First-principles data

dhcp Al(0001), 11.8 Å film | DFT (LDA) (remark: doubtful) | density of states N(E) averaged over approximately E$_{F}$ ± 0.2 eV: 0.487 states/eV per atom
orthorhombic IrSi | DFT-PBEsol | density of states N(E) averaged over approximately E$_{F}$ ± 0.2 eV: 0.376 states/eV per atom
rhombohedral AgAl intermetallic (space group R-3m, No. 166), (11-20) face, 5.8 Å film | WC | density of states N(E) averaged over approximately E$_{F}$ ± 0.2 eV: 0.308 states/eV per atom
hcp Fe(0001) (space group P6$_{3}$/mmc, No. 194), 3.8 Å film | DFT-PBEsol (remark: doubtful) | density of states N(E) averaged over approximately E$_{F}$ ± 0.2 eV: 1.820 states/eV per atom
tetragonal lutetium ruthenium silicide (LuRu$_{2}$Si$_{2}$) (space group I4/mmm, No. 139) | DFT-r2SCAN | density of states N(E) averaged over approximately E$_{F}$ ± 0.2 eV: 0.446 states/eV per atom
tetragonal MgSc$_{2}$Ga$_{2}$ intermetallic (space group P4/mbm, No. 127), (100) face, 3.6 Å film | r2SCAN+rVV10 | density of states N(E) averaged over approximately E$_{F}$ ± 0.2 eV: 1.157 states/eV per atom
LuAl3 (space group P63/mmc), (0001) surface, 4.6 Å film | DFT (LDA) (remark: doubtful) | density of states N(E) averaged over approximately E$_{F}$ ± 0.2 eV: 0.486 states/eV per atom
TaWS4 (space group Cm) | PBE+D3(BJ) | density of states N(E) averaged over approximately E$_{F}$ ± 0.2 eV: 0.406 states/eV per atom